Simulation summary

ruarsite (RuAsS) (P21/c) (300 K) was studied in DFT-r2SCAN, where its third-order anharmonic force in classically sampled thermal configurations as a percent of the harmonic force equals 11, its 4ph percentage of the scattering rate of heat-carrying modes equals 2 and its percentage of κ_lat carried by phonon coherences equals 0.00.
Within r2SCAN+rVV10, Cr2Se3S (P3m1) is found to have a mean Cr on-site force constant of 223 N/m, a mean Se on-site force constant of 136 N/m and a mean S on-site force constant of 147 N/m.
NiGaO3 (P-1) was studied in r2SCAN+U, where its magnetic moment per atom equals 0.0 μ_B/atom.
monoclinic NbCeO4 was studied in r2SCAN+U, where its E_hull equals 0.0 meV per atom and its ρ equals 6.01 g/cc.
LaOTeSe2 (P4/nmm) was studied in DFT-r2SCAN, where its one-dimensional rms displacement of La atoms at 0 K equals 0.035 angstrom, its one-dimensional rms displacement of O atoms at 0 K equals 0.058 angstrom, its one-dimensional rms displacement of Te atoms at 0 K equals 0.039 angstrom and its one-dimensional rms displacement of Se atoms at 0 K equals 0.047 angstrom.
Within DFT-r2SCAN, B19 PtV (600 K) (remark: metallic, and in good metals electrons carry most of the heat; by r2SCAN, their part is 27 W/(m K) at 300 K; the lattice part leaves out scattering by electrons, so may be too high) is found to have a lattice thermal conductivity of 7.8 W/m-K, a κL (isotopically pure) of 7.8 W/m-K, a lattice contribution to the thermal conductivity with 100 nm grains of 5.7 W/m-K, a thermal diffusivity of the lattice of 2.7 mm²/s, a volumetric heat capacity at constant volume of 2.84 MJ/(m³ K) and a mode-heat-capacity-weighted average anharmonic linewidth as a percentage of frequency of 1.4.
orthorhombic FePO4 (Cmcm) was studied in r2SCAN+U (remark: without LO-TO splitting), where its maximum zone-center phonon frequency (no LO-TO splitting) equals 1140 cm-1.
Holes in orthorhombic CoMoB (Pnma) was studied in HSE06+SOC, where its thermoelectric power (TEP) at 300 K with doping of 1e+18 per cubic centimetre equals 1 μV K⁻¹, its thermoelectric power (TEP) at 300 K with doping of 1e+19 per cubic centimetre equals 1 μV K⁻¹, its thermoelectric power (TEP) at 300 K with doping of 1e+20 per cubic centimetre equals 3 μV K⁻¹ and its thermoelectric power (TEP) at 300 K with doping of 1e+21 per cubic centimetre equals 14 μV K⁻¹.